{"formula": "initially bare TiN(100), then modified (N replaced by 3 Cl: 2.8 per nm²)", "case": "recoil ejection of TiCl4 from the surface, kick along the outward normal to the group TiCl4 as a whole with ligands that it shared with its neighbours, which has 1 Ti-N and 4 Cl-Ti bonds to the surface and whose Ti lies 0.48 Å below the highest atom, 0.71 nm² cell at 0 K, one trajectory after a recoil of 8.415 eV", "xc": "r²SCAN molecular dynamics", "force pulling the TiCl4 back (at 19.22 fs) [eV/Å]": 5.13, "force pulling the TiCl4 back (at 41.68 fs) [eV/Å]": 3.59, "force pulling the TiCl4 back (at 66.94 fs) [eV/Å]": 2.63, "force pulling the TiCl4 back (at 100.62 fs) [eV/Å]": 1.05, "force pulling the TiCl4 back (at 139.92 fs) [eV/Å]": 0.40}